DFT results

With transition-state theory on HSE06-D3(BJ)//r2SCAN+rVV10, we obtain for the ligand transfer F* + AlCl(CH3)2 → Cl* + AlF(CH3)2, which hands Cl to a top Al atom (originally bonded to 5 F) on amorphous AlF3 (1.39 nm² cell) (remark: r2SCAN+rVV10 missed its lab check on barriers; a higher saddle may lie on the way; a lower path may exist; one site of one small amorphous model; the barrier may be largely the molecule's release from another site; the products lie above the transition state) a log10 of the rate constant of crossing the barrier in s⁻¹ (from the adsorbed state, 150 °C) of 0.4, a log10 of the rate constant of crossing the barrier in s⁻¹ (from the adsorbed state, 250 °C) of 2.7 and a log10 of the rate constant of crossing the barrier in s⁻¹ (from the adsorbed state, 350 °C) of 4.4.

Calculations on gaseous PMe(SMe) (name: (methanethiolato)(methyl)phosphorus) with ωB97M-V//ωB97X-D3(BJ) (remark: not checked against measurements) yield an adiabatic electron affinity of 1.09 eV.

With rev-vdW-DF2//r2SCAN+rVV10, we obtain for the reaction O-H* + MoCl5 → O-MoCl4* + HCl at a full inhibitor layer of methanesulfonic acid (bound by MeSO3H + OH* → CH3SO3* + H2O; 3.6 per nm²) on amorphous Al₂O₃ surface with an OH density of 7.2 nm⁻² (1.11 nm² supercell) (remark: not checked against measurements; a surface atom is drawn up, over an unknown barrier; an unconfirmed saddle; one patch of a glass that a learned potential made; other bonds change too; the slab has a lower form) a transition-state energy (relative to the separated reactants) of 0.93 eV, an activation barrier (from the adsorbed state) of 1.79 eV and a shift of the transition-state energy by the inhibitor (inhibited less uninhibited surface, each at its best site) of 1.94 eV.

With HISS, we obtain for a-InGaZnO₄ with interstitial F (at a site where it rests at charge -1 as a fluoride ion, with F bonded to Zn at 1.98 Å, In at 2.23 Å, Zn at 2.36 Å, Zn at 2.39 Å, Fermi level at the conduction band minimum, against ½F2) (remark: a learned potential made the glass; not checked against measurements; one site in one model; includes a lasting rearrangement of the glass) a formation energy (charge -1) of -4.00 eV.

Calculations on an ordered monolayer of the amine C6H7N (R-NH2 → RNH2*, R = phenyl) on clean tungsten (110) surface (coverage 3.54 molecules nm⁻², 1 per surface cell) with r2SCAN+rVV10 on rev-vdW-DF2 geometries (remark: this kind of calculation missed its lab check; such changes were mostly too negative) yield a change in work function on coating of -2.21 eV.

With RPBE+D4, we obtain for interstitial H at the coincidence interface of Si-terminated CoSi2(111) with two sheets of graphene (one solute atom per 1.10 nm², matched at 3:7 surface cells, rotated by 10.9°, graphene strained by 0.1% and 0.1%) (remark: the same calculation in r2SCAN missed its lab check; an idealized interface, with no sites tried inside the graphene) a Rice-Wang change in the work of separation per solute atom (negative if embrittling) (solute on the CoSi2 fracture surface) of -0.01 eV.

Calculations on a 6-atom Au cluster on Ru(0001), with a full layer of H in fcc hollows (unreacted with the surface) with r2SCAN+rVV10 (remark: this method missed its lab check; a larger cell may hold a lower, longer shape; rests on an intact structure that is metastable against reacting with the surface) yield an energy of the heaped or upright form less the flat-lying form of -0.11 eV.

Calculations on an interstitial Au atom (Auᵢ) in 4H-CSi (spin-polarized, total moment 1 μB at charge state 0 and 0 μB at charge state -1, not the lowest-energy structure but a metastable one at charge state 0) with r²SCAN (remark: one charge is never the lowest (negative U); from an extrapolated curve; such barriers missed their lab check, and real ones can be far lower) yield a classical capture barrier from the configuration-coordinate curves (hole capture at charge -1) of 1.51 eV.

With r²SCAN, we obtain for wurtzite Zn₀.₆₇Mg₀.₃₃O with Li on 4.17% of the cation sites and compensating vacancies on 2.08% of the O sites (zero external stress, random alloy modelled by one Zn₃₀Mg₁₆Li₂O₄₇ SQS, no domain walls) (remark: not checked against measurements) a piezoelectric constant e33 of 1.43 C/m², a piezoelectric constant e31 of -0.60 C/m², a piezoelectric constant e15 of -0.43 C/m² and a piezoelectric constant e31,f of a clamped film of -1.39 C/m².

Calculations on the gas-phase insertion reaction of SiF₂ with RhCl(CO)₂ giving Rh(SiClF₂)(CO)₂ with transition-state theory with Eckart tunneling on ωB97M-V//ωB97X-D3(BJ) (remark: this method missed its lab check on rates; in ωB97M-V at 300 °C it's limited by collisions, so only an upper bound; overstated, as the saddle lies below the reactants; may be far slower at low pressure) yield a log10 of the reaction probability per collision (100 °C, high-pressure limit) of 0.0, a log10 of the reaction probability per collision (200 °C, high-pressure limit) of 0.0, a log10 of the reaction probability per collision (300 °C, high-pressure limit) of 0.0 and a log10 of the reaction probability per collision (400 °C, high-pressure limit) of 0.0.

Calculations on Ti–Si vacancy pair in Si₂Ti in Cmcm with RPBE + transition-state theory with r2SCAN vibrations (remark: the same calculation in r2SCAN missed its lab check on diffusion in compounds; a lower path may exist) yield a log10 of the defect's own diffusion coefficient in cm²/s at 300 °C (along a) of -18.8.

Calculations on a Zr dopant on a Zn site (Zr(Zn)) in OZn (charge state +2, free-carrier scattering neglected, defect concentration 1 × 10²⁰ cm⁻³) with PBEsol (partly with r2SCAN force constants) + T-matrix and Boltzmann transport (remark: the same calculation in r2SCAN missed its lab check on dopants that give free carriers; the defect's scattering is probably a little low; the change in the bonds probably reaches beyond the atoms calculated) yield a mean phonon-defect scattering rate (1.5 THz) of 64 ns⁻¹, a mean phonon-defect scattering rate (2 THz) of 38 ns⁻¹, a mean phonon-defect scattering rate (3 THz) of 41 ns⁻¹ and a mean phonon-defect scattering rate (4 THz) of 31 ns⁻¹.

Calculations on Ce-doped polar orthorhombic HfO₂ (Pca2₁) with Ce on 25% of cation sites (stress-free, one Hf₂₄Ce₈O₆₄ SQS, homogeneous ferroelectric reversal along the tetragonal-mediated path) with GGA-PBEsol (remark: not checked against measurements; the tetragonal structure is distorted) yield a switching barrier of 20.2 meV per formula unit, an energy of the reversed state relative to the start, with the dopants left in place of -3.3 meV per formula unit and a spontaneous polarization (half the charge switched along c) of 40.6 μC/cm².

With CCSD(T)//ωB97X-D3(BJ), we obtain for gaseous Zr(OiPr) (name: isopropoxozirconium) (remark: not checked against measurements) a vertical ionization energy of 6.07 eV, an adiabatic ionization energy of 6.01 eV, a vertical electron affinity of 0.21 eV, an adiabatic electron affinity of 0.33 eV and an anion vertical detachment energy of 0.47 eV.

Calculations on gaseous Mn(iPr-amd)⁺ (sextet, cation of: (N,N'-diisopropylacetamidinato)manganese) with ωB97X-D3(BJ) yield a zero-point energy of 6.694 eV.

With ωB97M(2)//PBE0-D3(BJ), we obtain for the gas-phase reaction Mo(NtBu)2(NEtMe)2 → Mo(NtBu)2(NEtMe) + NEtMe (remark: not checked against measurements) a bond dissociation enthalpy at 298 K of 318.8 kJ/mol.

Calculations on Si(100)-(2×1) surface with every dimer terminated by one H per atom, loaded with 3.4 HF/nm² (1.18 nm² surface cell) with r2SCAN+rVV10 (remark: a rebuilt layer, which a real surface needn't reach) yield a mean Bader charge (added H bonded to 1 Si) of -0.67 e and a mean H-Si bond length (added H bonded to 1 Si) of 1.489 Å.

With r2SCAN+rVV10, we obtain for a free-standing (-201) film of 6 cation layers cut from β (C2/m) Ga2O3 (indexed on a 12.2 × 3.0 × 5.8 Å cell, 2×1 cell, with 4 H2O taken up on each face per 45 Å² cell) (remark: not checked against measurements) an energy relative to the bulk β (C2/m) phase and free H2O at 0 K of -144.5 meV per cation.

With LAK, we obtain for AuCu3-type LaPb₃ (at the r2SCAN equilibrium geometry) a mean Fermi velocity of 9.61 ×10⁵ m/s.

With HSE, we obtain for a Ge dopant on a Si site paired with a Si-site vacancy (Ge(Si)–V(Si)) in beta-N₄Si₃ in P6₃/m (charge -1, spin 1/2, about C1 symmetry, nucleus: N with 3 Si at 1.73 to 1.75 Å, 2.84 Å from the atom with the most spin) a net p spin on the atom (in its PAW sphere) of 0.016 electrons.

With PBEsol ΔSCF on r2SCAN+rVV10 geometries, we obtain for a surface Ni atom (bonded to 6 Al and 3 Ni, and to C of the adsorbate; level with the adsorbate-free surface's top heavy atom; one of 2 alike) beside intact adsorbed CF on clean NiAl(110) slab (surface concentration Γ = 1.08 nm⁻²) (remark: its lab check passed, but had no case like this; at best metastable, as a reacted form is lower) a core-level Ni 2p3/2 binding energy (from the Fermi level, calibrated to one measured line) of 852.83 eV and a core-level Ni 2p3/2 binding-energy shift (relative to the substrate's own line) of -0.04 eV.

Calculations on the gas-phase reaction MoO2Br2 + SiH(OSiH3)3 → MoO2(Si(OSiH3)3)Br + HBr (second reactant: a molecular model of a hydride; surface modeled: silica) with ωB97M-V//ωB97X-D3(BJ) (remark: not checked against measurements; another of the model's groups binds in the highest saddle, which may lie too low) yield an activation enthalpy at 298 K (from separated reactants, singlet path) of 155.8 kJ/mol.

Calculations on a substrate-free Hf₀.₅Zr₀.₅O₂ film with a thickness of 6 cation layers, cut parallel to the (001) plane of the polar Pca21 crystal (c-axis polarization, Hf and Zr occupying alternate planes, 1×2 lateral cell, adsorbed F⁻ on the positive face and F on O sites on the negative face, each at a coverage of 3 per 53 Å²) with r2SCAN+rVV10 (remark: not checked against measurements; it may have no barrier to the lower form; only metastable) yield a mean cation Bader charge in cation layer 1 (counted from the polarization's positive face) of 2.66 e, a mean cation Bader charge in cation layer 2 (counted from the polarization's positive face) of 2.67 e, a mean cation Bader charge in cation layer 3 (counted from the polarization's positive face) of 2.67 e, a mean cation Bader charge in cation layer 4 (counted from the polarization's positive face) of 2.67 e, a mean cation Bader charge in cation layer 5 (counted from the polarization's positive face) of 2.67 e and a mean cation Bader charge in cation layer 6 (counted from the polarization's positive face) of 2.66 e.

With r2SCAN-D4/SMD//B3LYP-D4, we obtain for the aqueous cleavage of the Si-N bond of Si(NH2)3-NHBH2 (a cluster model of SiBN) by water (3 further explicit waters, in pure water, associative path) (remark: this method missed its lab check; the change with temperature is unreliable; probably overstates the barrier, as another protonated group would leave first; ωB97M-V's Si-N barriers are far below those from measured etch rates) a log10 of the Eyring rate per bond in s⁻¹ (80 °C, in pure water) of -1.8 and a log10 of the Eyring rate per bond in s⁻¹ (160 °C, in pure water) of 0.6.